Simulation summary

A surface Ru atom (bonded to 4 H and 9 Ru; 0.1 Å above the adsorbate-free surface's top heavy atom) beside intact adsorbed O2 on Ru(0001) slab with H adatoms in threefold fcc sites at full monolayer coverage (coverage 0.99 per nm²) was studied in r2SCAN on r2SCAN+rVV10 geometries (remark: at best metastable, as a reacted form is lower; a bond of the surface opens), where its Bader charge of Ru (ground state) equals 0.18 e and its Bader charge of Ru (with the core hole, counting its charge) equals -0.17 e.
A surface Ru atom (bonded to 6 Al and 4 Ru, and to Si and Br of the adsorbate; 0.2 Å above the adsorbate-free surface's top heavy atom) beside reacted SiBr4 (split into BrSi (on Ru), 2 × Br (on Al and Ru) and Br (on Ru)) on bare RuAl(110) surface (coverage 1.00 per nm²) was studied in r2SCAN on r2SCAN+rVV10 geometries (remark: other products may be lower), where its Bader charge of Ru (ground state) equals -1.62 e and its Bader charge of Ru (with the core hole, counting its charge) equals -1.49 e.
Within r2SCAN on r2SCAN+rVV10 geometries, a Ru atom (bonded to 10 C) of intact adsorbed Ru(EtCp)2 on bare m-HfO2(-111) surface (coverage 0.76 per nm²) is found to have a Bader charge of Ru (ground state) of 0.59 e, a Bader charge of Ru (with the core hole, counting its charge) of 0.36 e and an adsorbate's gain of Bader electrons with the core hole (which overstates the charge transfer) of 0.10.
Within r2SCAN+rVV10, single Ru atom on defective monolayer h-BN (free-standing, single B vacancy) (where it lands) is found to have a Bader charge of Ru of 1.05 e, a Hirshfeld moment of Ru of 0.83 μB, a net spin moment of 1 μB and a shortest Ru-N distance of 1.90 Å.
Within r2SCAN, ruthenium interstitial in amorphous Zr2Al2O7 (charge 0, mean over cells' lowest sites) (remark: a learned potential made the glass) is found to have a Bader charge of Ru of 0.26 e and a net spin moment of 0 μB.
ruthenium interstitial in amorphous GeSe2 (charge 0, mean over cells' lowest sites) was studied in r2SCAN (remark: a learned potential made the glass; the guest binds to a flaw of the glass in some cells), where its Bader charge of Ru equals 0.24 e and its net spin moment equals 0 μB.
ruthenium interstitial in amorphous ZrO2 (charge +4, mean over cells' lowest sites) was studied in r2SCAN (remark: a learned potential made the glass), where its Bader charge of Ru equals 1.83 e and its net spin moment equals 2 μB.
ruthenium interstitial in amorphous Hf2Si2O5N2 (charge +1, mean over cells) was studied in r2SCAN (remark: a learned potential made the glass), where its Bader charge of Ru (at the transition state of migration) equals 0.66 e, its net spin moment (at the transition state of migration) equals 1 μB, its distance from Ru to its nearest atom (at the transition state of migration) equals 2.13 Å and its strain energy of the glass (at the transition state of migration) equals 2.26 eV.
ruthenium interstitial in amorphous Ni55W45 (relaxed from the largest voids, mean over sites) was studied in r2SCAN (remark: a learned potential made the glass), where its Bader charge of Ru (at the easiest hop's saddle) equals -0.51 e, its Bader volume of Ru (at the easiest hop's saddle) equals 15.9 Å³, its magnetic moment of Ru (at the easiest hop's saddle) equals 0.0 μB and its distance from Ru to its nearest atom (at the easiest hop's saddle) equals 2.36 Å.
a lone Ru atom on a free-standing graphene membrane with a divacancy, 4 of its perimeter carbon atoms being replaced by N (where it lands) was studied in r2SCAN+rVV10, where its Bader charge of Ru equals 1.14 e, its Hirshfeld moment of Ru equals 1.63 μB, its net spin moment equals 2 μB and its shortest Ru-N distance equals 1.96 Å.
Within r2SCAN+rVV10, one Ru atom adsorbed on a freestanding 1H-MoS2 monolayer bearing one upper-surface V_S, at 6% biaxial tension (where it lands from above) is found to have a Bader charge of Ru of 0.11 e, a Hirshfeld moment of Ru of 0.09 μB, a net spin moment of 0 μB, a shortest Ru-S distance of 2.28 Å and a shortest Ru-Mo distance of 2.44 Å.
Within r2SCAN, interstitial Ru diffusion in NiSi in Pnma, orthorhombic (axes b < a < c) is found to have a Bader charge of Ru (in the lowest state) of -1.18 e, a magnetic moment of Ru (in the lowest state) of 0.0 μB, a relaxation volume (in the lowest state) of 18.1 Å³, a shortest Ru-Si distance (in the lowest state) of 2.31 Å and a shortest Ru-Ni distance (in the lowest state) of 2.66 Å.
Within r2SCAN, Ru diffusing by the vacancy mechanism in W2C in P-31m, trigonal (on W's site, paired with a vacancy of W) is found to have a Bader charge of Ru (at the transition state) of -0.06 e, a magnetic moment of Ru (at the transition state) of 0.0 μB, a relaxation volume (at the transition state) of -4.4 Å³, a shortest Ru-C distance (at the transition state) of 2.07 Å and a shortest Ru-W distance (at the transition state) of 2.58 Å.
Within r2SCAN, interstitial Ru diffusion in TiSi2 in Fddd, orthorhombic (axes a < b < c) is found to have a Bader charge of Ru (in the lowest state) of -2.10 e, a magnetic moment of Ru (in the lowest state) of 0.0 μB, a relaxation volume (in the lowest state) of 25.5 Å³, a shortest Ru-Si distance (in the lowest state) of 2.20 Å and a shortest Ru-Ti distance (in the lowest state) of 2.55 Å.
ruthenium interstitial in amorphous W2N (relaxed from the largest voids, mean over sites) was studied in r2SCAN (remark: a learned potential made the glass), where its Bader charge of Ru (at rest) equals -0.18 e, its Bader volume of Ru (at rest) equals 16.1 Å³, its magnetic moment of Ru (at rest) equals 0.0 μB and its distance from Ru to its nearest atom (at rest) equals 2.15 Å.
Within r2SCAN, Ru diffusing by the vacancy mechanism in CoSi2 in Fm-3m, cubic (on Co's site, paired with a vacancy of Co) is found to have a Bader charge of Ru (at the transition state) of -1.46 e, a magnetic moment of Ru (at the transition state) of 0.0 μB, a relaxation volume (at the transition state) of 9.6 Å³, a shortest Ru-Si distance (at the transition state) of 2.35 Å and a shortest Ru-Co distance (at the transition state) of 2.74 Å.